LiOH (P4/nmm), +1.5% uniaxial strain along [100], other dimensions held by HSE06@PBE -> calculated band-gap energy 6.08 eV
Pt4 Se5 Te3 (P3m1), +3% uniaxial strain along [1-100], other dimensions held by PBE+D3(BJ) -> mean nearest-neighbour (NN) spacing 2.604 angstrom, shortest Te–neighbor distance in the first coordination shell 2.647 angstrom, distance from Te to its farthest first-shell neighbor 2.699 angstrom